Computed values

According to r2SCAN, C49-TiSi2 on top of GaP(100) has an interface energy of 0.27 J/m².